Calculated properties

## ordered Ba0.5Ca0.5NbO3 [P4/mmm, no. 123]
HSE06 hybrid DFT results
theoretical energy band gap: 0.00 eV